{"formula": "Co6ZnGe", "sg": "P4/mmm", "case": "spins ferromagnetic", "xc": "GGA-PBEsol", "magnetic moment [μB/atom]": 1.01}
{"formula": "MgCdO2", "sg": "#122", "xc": "MS1", "theoretical band gap [eV]": 1.57}
{"formula": "Sn2Au3Ni6Pd", "sg": "#164", "xc": "GGA-PBEsol", "density of states within about 0.4 eV of the Fermi level [states/eV per atom]": 0.750}
{"formula": "PdZn3Au10W2", "sg": "#38", "case": "-1% (001) biaxial strain", "xc": "BEEF-vdW", "density of states within about 0.4 eV of the Fermi level [states/eV per atom]": 0.498}
{"formula": "C2N2Te3", "sg": "#62", "case": "+3.6% (100) biaxial strain", "xc": "HSEsol", "theoretical band gap [eV]": 2.31}
{"formula": "AlCd4Hf5", "sg": "#123", "xc": "vdW-DF2", "density of states within about 0.2 eV of the Fermi level [states/eV per atom]": 0.904}
{"formula": "Cu3Ir", "sg": "#12", "xc": "r²SCAN", "mean distance from the Cu site to its 12 nearest neighbours [Å]": 2.596}
{"formula": "CrC", "sg": "#225", "xc": "r²SCAN", "remark": "doubtful; without LO-TO splitting", "highest zone-center phonon [cm-1]": 449}